First-principles data

When Ca2PtSnO6 (space group No. 14) is calculated with r2SCAN + SOC, the undoped Seebeck coefficient with scattering by density of states (900 K) is -356 μV/K.